DFT results

r²SCAN run on ordered Mg0.5Cd0.5O in C2/c, monoclinic (remark: doubtful) finished: hole effective mass (harmonic mean over directions) = 1.555 m_e
GGA-PBEsol run on C2CuNa in P4/mmm, tetragonal (remark: doubtful) finished: hole effective mass (harmonic mean over directions) = 1.597 m_e